DFT results

N vacancy near the interface of Si3N4 deposited on the polar faces of GaN, 1.2 Å into the amorphous Si3N4 from interface 1, the Ga face, (0001), of GaN against Si3N4, total charge +2, reaction: H in the N vacancy → the vacancy + H on a nearby anion / HISS (remark: one path at one site in one model; the products have a lower arrangement; not checked against measurements) / total-energy change from initial to final state: 0.22 eV
(001)Si/SiO2 structure, Si atom (bonded to 3 O at 1.62 to 1.63 Å and 1 Si at 2.48 Å; 1.2 Å from the defect's centre; 4.9 Å into the amorphous SiO2 from the interface) at an O vacancy (charge 0; 3.9 Å into the amorphous SiO2 from the interface) in a stack / r2SCAN ΔSCF on HSE06 geometries (remark: atoms' shifts narrowly missed their lab check; one small model of the interface; the frozen core made Si's shifts 12% too large in test molecules; includes this model's interface dipole) / Si 2p core-level binding-energy shift ΔEB from the average peak position inside the pristine silicon: 3.47 eV
XeF2 adsorbed on a β-Si3N4(0001) surface terminated with 6.0 NH2 nm⁻² and 6.0 NH nm⁻², coverage 0.67 per nm², reacted: split into Xe (unbound), F (unbound) and F (on Si), 2 Xe-F bonds opened / r2SCAN+rVV10 / nonlocal dispersion contribution to the adsorption energy: -0.22 eV
Al3Hf (I4/mmm), aluminum on the hafnium site, D022 structure / PBEsol + defect scattering theory (remark: not checked against measurements) / Δρ0,avg/c in the dilute limit: 27.2 μΩ cm per at.%
HF + SiF(OH)2(OSiH3) reaction yielding SiH3(OH) + SiF2(OH)2 in water, undissociated molecules at 1 mol/L in pure water, no explicit solvent / DLPNO-CCSD(T)/CBS//B3LYP-D4 plus ωB97M-V/SMD solvation (remark: checked against only a few measurements; the continuum hydrates HF too weakly) / G(products) − G(reactants) at 25 °C: -24.2 kJ mol⁻¹
amorphous Al2SiO5, one H2O molecule, at one cell's bottleneck, in a ring of 6 Al, 3 Si and 9 O atoms, centred 1.45 Å from the nearest atom of the undisturbed glass, closest contact H to O 1.65 Å, at the transition state / r2SCAN+rVV10 (remark: a learned potential made the glass; bonds of the glass change; for the intact gas, which may also react with the glass; one of the path's saddles is unconfirmed, so the barrier may be too low; a lower path may be missing) / guest harm. vib. freq. (7th highest, glass fixed): 550 cm-1 / guest harm. vib. freq. (8th highest, glass fixed): 300 cm-1
p(2×1)-O/Mo(110) (0.5 ML, threefold hollow), C atom (bonded to 2 C, and to 3 Mo of the surface; one of 2 alike) of intact adsorbed 3-hexyne, coverage 0.89 per nm² / r2SCAN ΔSCF on r2SCAN+rVV10 geometries (remark: its lab check passed, but had no case like this; a bond of the surface opens) / C 1s binding energy (referenced to the Fermi level, calibrated to one measured line): 283.57 eV
amorphous indium gallium oxide with an atomic In:Ga ratio of 1:2, O atom (bonded to 1 In and 2 Ga; 3.32 Å from the defect) at interstitial H (charge -1; as a hydroxyl; nearest metals In at 2.6 Å, In at 2.8 Å, Ga at 2.9 Å, Ga at 3.0 Å and Ga at 3.4 Å) / r²SCAN (remark: such values missed their lab check; a learned potential made the glass; metals trap two of the electrons, and in HSE06 such forms are almost never as stable as charge +1) / ¹⁷O quadrupolar coupling constant C_Q: 5.43 MHz / electric-field-gradient (EFG) asymmetry η: 0.46
the gas-phase reaction RuCp2 + Si(NH2)4 → Ru(NH2)Cp + Si(NH2)3(cyclo[CHCHCHCHCH]), second reactant: a molecular model of an amino group; surface modeled: silicon nitride / ωB97M-V//ωB97X-D3(BJ) (remark: not checked against measurements; another of the model's groups binds in the highest saddle, which may lie too low) / enthalpy of the singlet transition state for step 2 of 2 relative to the separated reactants at 298 K: 276.9 kJ mol⁻¹
association complex formed by Rh(CH2CHCH2)(CO)2 and AlCl3 in the gas phase before they exchange ligands to yield RhCl(CO)2 and Al(CH2CHCH2)Cl2, singlet / ωB97X-D3(BJ) / r(Rh–C) of the scissile bond: 2.16 Å / bond order (Mayer) of the Rh–C bond broken on going from reactants to products: 1.75 / r(Al–Cl) of the scissile bond: 2.12 Å / bond order (Mayer) of the Al–Cl bond broken on going from reactants to products: 1.11 / rhodium–chlorine distance for the bond that the reaction forms: 3.60 Å / bond order (Mayer) of the Rh–Cl bond formed on going from reactants to products: 0.04
cubic GaAs, arsenic-site carbon adjacent to a missing arsenic atom, in its lowest form at each charge / r²SCAN / transition level ε(2+/0) measured from the VBM: 0.02 eV / pressure coefficient of ε(+2/0) − EV: -93 meV/GPa / pressure coefficient of the depth of the (+2/0) charge transition level below the conduction band edge: 203 meV/GPa
amorphous In-Ga-Zn-O (In:Ga:Zn = 5:1:6), Zn atom (bonded to 4 O; 2.47 Å from the defect) at interstitial H (charge +1; as a hydroxyl; nearest metals Zn at 2.5 Å, Zn at 2.6 Å, In at 2.7 Å, In at 3.0 Å and Zn at 3.3 Å) / r²SCAN (remark: such values missed their lab check; a learned potential made the glass) / QCC C_Q for Zn-67: -30.4 MHz / electric-field-gradient (EFG) asymmetry η: 0.33
HfO2/SiO2 on Si0.5Ge0.5(001) pseudomorphically strained to Si, Ge atom (bonded to 4 Ge at 2.39 to 2.44 Å; 3.3 Å into the Si0.5Ge0.5 from the Si0.5Ge0.5/SiO2 interface at the channel's upper face) in a stack / PBEsol ΔSCF on HSE06 geometries (remark: atoms' shifts narrowly missed their lab check; one small model of the interface; the alloy is an ordered stand-in) / Ge 2p BE shift (reference: mean peak position inside the Si0.5Ge0.5): -0.03 eV / initial-state ΔBE(Ge 2p) vs. mean line in the Si0.5Ge0.5 interior: -0.03 eV / electronic relaxation contribution to the Ge 2p BE shift from the average over interior germanium atoms of the Si0.5Ge0.5: 0.00 eV
CH2CHCHCO on Rh(211) / optB88-vdW//rev-vdW-DF2 (remark: the same calculation in rev-vdW-DF2 missed its lab check) / adsorption energy E_ads (negative = bound): -3.05 eV / formation energy relative to CH4(g), H2O(g) and H2(g): 3.25 eV
α-cristobalite SiO2(101) with 4.9 single Si-OH groups per nm², etch step (*CH2)2(*O)SiF + H(g) → (*CH2)(*O)SiF• + *CH3 (H• breaking the Si-C back bond, from the C side; CH2 in place of two of the site's O neighbours), 1.63 nm² cell / ωB97M-V//r2SCAN+rVV10 with a CCSD(T) cluster correction (remark: not checked against measurements; the product probably lies well above its usual form) / reaction energy ΔEr from the isolated reactants to the product: -0.10 eV
one Ru adatom on Ru(0001) with substitutional Zr at x = 0.25 in the first atomic layer / r2SCAN+rVV10 (remark: this method missed its lab check on metal adatoms; the added element's arrangement is assumed) / energy change on adsorbing an isolated atom on the surface (negative if bound): -5.831 eV
M-phase (P21/c) Hf0.5Zr0.5O2 (011) film with 8 layers of metal ions and vacuum on both sides, Hf and Zr in alternate planes, with 1 H2O taken up on each face per 38 Å² cell / PBEsol on r2SCAN+rVV10 geometries (remark: the same calculation in r2SCAN+rVV10 missed its lab check) / surface energy (mean of both faces, relative to the crystal and free H2O at 0 K): 0.67 J m-2 / ΔE_ads per H2O vs. the bare slab (exothermic if negative): -2.075 eV
the bcc W(110) / 7 Cl atoms per nm² / bcc W(110) junction, listed from the bottom up, close-packed rows parallel / PBEsol + SOC + Landauer transport (remark: the same calculation in r2SCAN missed its lab check on sharp joins of pure metals; an idealized interface; a lower structure may exist) / ASR (area-specific resistance): 1.69 fΩ m² / mean electron reflection probability: 55.8 % / Landauer conductance per unit area: 0.3299 ×10¹⁵ S/m²
(benzene)(1,3-cyclohexadiene)ruthenium adsorbed on Si(100)-(2×1), with one H on each dimer atom, coverage 0.85 per nm², intact / ωB97M-V//r2SCAN+rVV10 (remark: not checked against measurements) / adsorption energy (negative if bound): -0.71 eV
O3≡Si• dangling bond near the SiO2/Si0.5Ge0.5(001) interface, with the Si0.5Ge0.5 pseudomorphically strained to Si, 3.6 Å into the amorphous SiO2 from interface 2, total charge 0, reaction: Si• + H2O → Si-OH + H / LC-ωPBE (remark: one path at one site in one model; an end point may not be fully relaxed; the path dips below its end; not checked against measurements) / final-state energy, EFS, with the bare neutral dangling bond and H2O in the gas phase as the energy zero: -0.53 eV
polar o-phase HfO2 with Ce replacing 12.5% of the cations plane by plane, in adjacent cation planes normal to its a axis, stress-free, Hf28Ce4O64 cell, single domain, axis 1 the long one and 3 along the polarization as counted from fluorite / r²SCAN (remark: not checked against measurements) / elastic tensor component C44: 91 GPa / elastic tensor component C55: 84 GPa / elastic tensor component C66: 121 GPa
NbOI2-type NbOCl2 monolayer, at +2% biaxial strain, relaxed from a polar start / LDA (remark: not checked against measurements) / calculated electronic band gap: 0.79 eV
Lu5Ir2 (C2/c), r2SCAN structure, axes b < c < a / LAK + Boltzmann transport with a constant relaxation time (remark: the same calculation in r2SCAN missed its lab check on Hall coefficients for a constant mean free path) / 295 K ordinary Hall coeff. (low field, avg. over directions, − for electrons, + for holes): -6.45 ×10⁻¹⁰ m³/C
polar orthorhombic (Pca21) Hf0.25Zr0.75O2 with uncompensated vacancies on 1.56% of the O sites, stress-free, one quasi-random Zr24Hf8O63 cell, single domain, axis 1 the long one and 3 along the polarization as counted from fluorite / r2SCAN+rVV10 (remark: not checked against measurements) / piezoelectric coefficient e33: -1.78 C/m2 / piezoelectric coefficient e31: -1.55 C/m2 / piezoelectric coefficient e32: -1.76 C/m2 / piezoelectric coefficient e15: -0.23 C/m2 / piezoelectric coefficient e24: 0.70 C/m2
α-GaN, gallium-site iron, neutral, 5 unpaired electrons, 1e20 defects/cm³ / r2SCAN + T-matrix and Boltzmann transport (remark: this method missed its lab check; leaves out scattering by the defect's spin or reorientation) / average phonon-defect scattering rate at 1 THz: 0.013 ns⁻¹ / average phonon-defect scattering rate at 1.5 THz: 0.064 ns⁻¹ / average phonon-defect scattering rate at 2 THz: 0.19 ns⁻¹ / average phonon-defect scattering rate at 3 THz: 0.85 ns⁻¹ / average phonon-defect scattering rate at 4 THz: 2.5 ns⁻¹ / average phonon-defect scattering rate at 6 THz: 6.4 ns⁻¹
AlN(10-10) fully covered with Al-OH and N-H groups (one OH per top Al, one H per top N), surface O atom (bonded to 2 H and Al; donating an H bond to Cl, donating an H bond to O; 0.1 Å above the adsorbate-free surface's top heavy atom) beside reacted SiCl4 (split into Cl3Si (on O) and Cl (with no bond to the surface)), coverage 1.08 per nm² / r2SCAN+rVV10 (remark: the surface is metastable, as it has a lower form; other products may be lower) / length of the shortest oxygen–hydrogen bond: 1.01 Å / longest O–H bond: 1.03 Å / O-Al bond distance: 1.82 Å / H···acceptor distance of the hydrogen bond donated to Cl: 1.89 Å / H···acceptor distance of the hydrogen bond donated to O: 1.63 Å
m-HfO2, hafnium-site tungsten, charge +2, no free-carrier scattering, 1e20 defects/cm³ / r2SCAN + T-matrix and Boltzmann transport (remark: this method missed its lab check on dopants that give free carriers; the change in the bonds probably reaches beyond the atoms calculated; the host's anharmonic force constants fit less well than usual) / mean phonon-defect scattering rate τ⁻¹ at 1.5 THz from the mass perturbation VM alone: 0.0012 ns⁻¹ / mean phonon-defect scattering rate τ⁻¹ at 2 THz from the mass perturbation VM alone: 0.0048 ns⁻¹ / mean phonon-defect scattering rate τ⁻¹ at 3 THz from the mass perturbation VM alone: 0.044 ns⁻¹ / mean phonon-defect scattering rate τ⁻¹ at 4 THz from the mass perturbation VM alone: 0.13 ns⁻¹ / mean phonon-defect scattering rate τ⁻¹ at 6 THz from the mass perturbation VM alone: 0.16 ns⁻¹ / mean phonon-defect scattering rate τ⁻¹ at 8 THz from the mass perturbation VM alone: 0.048 ns⁻¹
amorphous SiBCN with 8% H (modelled as Si28B24N54C8H10), reaction B-N + NH3 → B-NH2 + H-N of one molecule with one B-N bond, at one 1.51 Å bond picked for a low product, with the attacked B bonded to 3 N, and the leaving N to 1 B and 2 Si at angles of 96° and 105° to the bond / rev-vdW-DF2 on r2SCAN+rVV10 geometries (remark: the same calculation in r2SCAN+rVV10 missed its lab check on reaction energies; the glass is a bond-switching model; this glass's gap and easiest reactions may be those of defects) / reaction energy relative to the gas-phase molecule and the pristine glass (negative = exothermic): -2.18 eV
(111)-oriented CoSi2 with a bare surface ending in the atomic planes Si, Co, Si, surface Co atom (bonded to 7 Si, and to Si of the adsorbate; 0.4 Å below the adsorbate-free surface's top heavy atom) beside reacted SiCl4 (split into Cl2Si (on Co) and 2 × Cl (on Co and Si)), coverage 0.91 per nm² / r2SCAN ΔSCF on r2SCAN+rVV10 geometries (remark: its lab check passed, but had no case like this; other products may be lower) / ΔEB(Co 2p3/2) relative to the substrate line: 0.44 eV / Co 2p3/2 XPS shift due to initial-state effects, measured from the substrate's own peak: 0.53 eV / core-hole screening contribution to the Co 2p3/2 BE shift relative to the substrate signal: -0.09 eV
(2×1)-reconstructed Si0.5Ge0.5(100) with each dimer atom capped by a single H, O atom (in O2; bonded to O, and to Si of the surface; one of 2 alike) of reacted O2 (inserted into a surface Si-Si bond), coverage 0.82 per nm² / HSE06 ΔSCF on r2SCAN+rVV10 geometries (remark: one random arrangement of the alloy; other products may be lower; less sure, as electrons probably drifted into a level that the hole pulls down) / BE(O 1s) relative to E_vac of the surface prior to adsorption (single-line experimental calibration): 536.48 eV
amorphous Ga2O3, Ga atom (bonded to 5 O; to 4 O without the defect; 2.49 Å from the defect) at interstitial H (charge +1; as a hydroxyl; nearest metals Ga at 2.4 Å, Ga at 2.5 Å, Ga at 2.5 Å, Ga at 2.7 Å and Ga at 2.8 Å) / HSE06 on r2SCAN geometries (remark: such values missed their lab check; a learned potential made the glass) / quadrupole interaction constant C_Q of the ⁷¹Ga nucleus: -20.0 MHz
pair of neutral Ar and In atoms in vacuum, lowest electronic state found, relative to the separate atoms / scalar-relativistic PBE0 (remark: not checked against measurements) / pair interaction energy at an interatomic distance of 1.2 Å: 66.53 eV / pair interaction energy at an interatomic distance of 1.3 Å: 46.22 eV / pair interaction energy at an interatomic distance of 1.4 Å: 32.12 eV / pair interaction energy at an interatomic distance of 1.5 Å: 22.33 eV / pair interaction energy at an interatomic distance of 1.6 Å: 15.56 eV / pair interaction energy at an interatomic distance of 1.8 Å: 7.647 eV